Simulation summary

Calculations on Mg<sub>2</sub>Ni<sub>3</sub>As (space group R-3m, rhombohedral) with GGA-PBEsol yield an electron-phonon resistivity at 300 K of 13.6 μΩ·cm.
With GGA-PBEsol, we obtain for Hf4PdGa (space group I422) a C<sub>33</sub> of 174.4 GPa, a C<sub>44</sub> of 45.10 GPa, an intraband plasma frequency ω<sub>p</sub> (isotropic average) of 2.835 eV, a ħω_p,ab of 2.047 eV, a Drude plasma frequency for light polarized along c of 3.967 eV and a directionally averaged resistivity–mean free path product of 16.97 10⁻¹⁶ Ω m².
Measurements on unstrained C (diamond, Fd-3m) find a highest zone-centre phonon of 1332.3 cm⁻¹ (Raman). Calculations on C (space group R-3m) (+2.4% uniaxial strain along [0001]) with rVV10 (remark: doubtful: the k-mesh, or the interpolation on it, may be too coarse; without LO-TO splitting) yield a highest Γ-point phonon frequency of 1551 cm^-1.
Calculations on SnSi<sub>2</sub>Ge<sub>3</sub> (space group Cm, monoclinic) (+1% biaxial strain in the (001) plane) with GFN1-xTB (tight binding) yield a frequency of the lowest Γ-point optical mode (negative values denote imaginary frequencies) of 53.68 cm^-1.
With HSE, we obtain for WFe<sub>5</sub> (space group P-62m, hexagonal) a C<sub>33</sub> of 617.5 GPa, a C<sub>44</sub> of 168.8 GPa, a Poisson's ratio (Voigt–Reuss–Hill average) of 0.283, an isotropic aggregate V<sub>P</sub> of 6.804 km/s, a v<sub>t</sub> (polycrystal) of 3.742 km/s and a Debye temperature derived from elastic moduli of 563.6 K.
Calculations on SiSSe (space group Ima2, orthorhombic) (at 2 GPa) with rVV10 (remark: without LO-TO splitting) yield a highest Γ-point phonon frequency of 556 cm^-1.
Calculations on ZnAl2SeS3 (space group Cm) with HISS yield a calculated direct gap E<sub>g</sub>,dir of 4.102 eV.
With HSEsol, we obtain for Ag2GeTe2O (space group Cmc21) a calculated direct gap E<sub>g</sub>,dir of 0.750 eV and a m<sub>h</sub>* (harmonic average over directions) of 0.531 mₑ.
Calculations on RbPtO<sub>6</sub>I (space group P312, trigonal) with r2SCAN+D3(BJ)-ATM yield a frequency of the lowest Γ-point optical mode (negative values denote imaginary frequencies) of 72.08 cm^-1, a one-third of the trace of the high-frequency dielectric tensor of 3.715, a long-wavelength index of refraction (isotropic average) of 1.927 and a birefringence n<sub>∥</sub> − n<sub>⊥</sub> relative to the optic axis of -0.519.
With HSE, we obtain for gallium(III) arsenate (space group I-4, tetragonal) a calculated direct gap E<sub>g</sub>,dir of 5.912 eV.
Calculations on Ta<sub>2</sub>WO<sub>8</sub> (space group Cm, monoclinic) (+0.75% biaxial strain in the (001) plane) with GGA-PBEsol yield an E(ε) − E(0) of 2.532 meV atom⁻¹ and a mean in-plane stress σ<sub>∥</sub> (positive = tensile) of 3.992 GPa.
With GGA-PBEsol, we obtain for dihafnium sulfide (space group P-3m1, trigonal) a K<sub>0</sub> of 147 GPa.